Simulation summary

r²SCAN run on LaMgPd5P2 [P4/mmm] finished: spectral reflectance R(λ) at 450 nm = 51 %, spectral reflectance R(λ) at 550 nm = 57 %, spectral reflectance R(λ) at 633 nm = 61 %, spectral reflectance R(λ) at 650 nm = 63 %
r²SCAN run on VPdPt2 [P4/mmm] finished: spectral reflectance R(λ) at 450 nm = 69 %, spectral reflectance R(λ) at 550 nm = 69 %, spectral reflectance R(λ) at 633 nm = 62 %, spectral reflectance R(λ) at 650 nm = 62 %
r²SCAN run on Pt7InAs2 [I4/mmm] finished: spectral reflectance R(λ) at 450 nm = 56 %, spectral reflectance R(λ) at 550 nm = 59 %, spectral reflectance R(λ) at 633 nm = 61 %, spectral reflectance R(λ) at 650 nm = 62 %
r²SCAN run on Y3Rh2PtSn3 [P-62m] finished: spectral reflectance R(λ) at 450 nm = 48 %, spectral reflectance R(λ) at 550 nm = 51 %, spectral reflectance R(λ) at 633 nm = 48 %, spectral reflectance R(λ) at 650 nm = 48 %
r²SCAN run on Mg8Ni2Pt [C2/m] finished: spectral reflectance R(λ) at 450 nm = 70 %, spectral reflectance R(λ) at 550 nm = 70 %, spectral reflectance R(λ) at 633 nm = 65 %, spectral reflectance R(λ) at 650 nm = 65 %
r²SCAN run on CoRh4Zn2Ge [P4/mmm] finished: spectral reflectance R(λ) at 450 nm = 55 %, spectral reflectance R(λ) at 550 nm = 55 %, spectral reflectance R(λ) at 633 nm = 58 %, spectral reflectance R(λ) at 650 nm = 58 %
r²SCAN run on Sr3Cu4Ga4 [I-43m] finished: spectral reflectance R(λ) at 450 nm = 54 %, spectral reflectance R(λ) at 550 nm = 62 %, spectral reflectance R(λ) at 633 nm = 56 %, spectral reflectance R(λ) at 650 nm = 56 %
r²SCAN run on Li2BaCd2Ge2 [R-3m] finished: spectral reflectance R(λ) at 450 nm = 42 %, spectral reflectance R(λ) at 550 nm = 42 %, spectral reflectance R(λ) at 633 nm = 46 %, spectral reflectance R(λ) at 650 nm = 47 %
r²SCAN run on CaAu10In [Pmmm] finished: spectral reflectance R(λ) at 450 nm = 53 %, spectral reflectance R(λ) at 550 nm = 56 %, spectral reflectance R(λ) at 633 nm = 65 %, spectral reflectance R(λ) at 650 nm = 66 %
r²SCAN run on ZnInGa5 [P4/mmm] finished: spectral reflectance R(λ) at 450 nm = 89 %, spectral reflectance R(λ) at 550 nm = 89 %, spectral reflectance R(λ) at 633 nm = 88 %, spectral reflectance R(λ) at 650 nm = 88 %
r²SCAN run on IrPd2Al4 [Cmmm] finished: spectral reflectance R(λ) at 450 nm = 41 %, spectral reflectance R(λ) at 550 nm = 54 %, spectral reflectance R(λ) at 633 nm = 53 %, spectral reflectance R(λ) at 650 nm = 53 %
r²SCAN run on HfZrNi [Ima2] finished: spectral reflectance R(λ) at 450 nm = 53 %, spectral reflectance R(λ) at 550 nm = 61 %, spectral reflectance R(λ) at 633 nm = 62 %, spectral reflectance R(λ) at 650 nm = 63 %
r²SCAN run on Th7Pb [Fm-3m] finished: spectral reflectance R(λ) at 450 nm = 72 %, spectral reflectance R(λ) at 550 nm = 73 %, spectral reflectance R(λ) at 633 nm = 73 %, spectral reflectance R(λ) at 650 nm = 74 %
r²SCAN run on ThAu2 [P6/mmm] finished: spectral reflectance R(λ) at 450 nm = 39 %, spectral reflectance R(λ) at 550 nm = 59 %, spectral reflectance R(λ) at 633 nm = 63 %, spectral reflectance R(λ) at 650 nm = 64 %
r²SCAN run on Sc2AgC [R-3m] finished: spectral reflectance R(λ) at 450 nm = 40 %, spectral reflectance R(λ) at 550 nm = 47 %, spectral reflectance R(λ) at 633 nm = 48 %, spectral reflectance R(λ) at 650 nm = 48 %
r²SCAN run on Pt12AuIn3 [P4/mmm] finished: spectral reflectance R(λ) at 450 nm = 59 %, spectral reflectance R(λ) at 550 nm = 65 %, spectral reflectance R(λ) at 633 nm = 67 %, spectral reflectance R(λ) at 650 nm = 66 %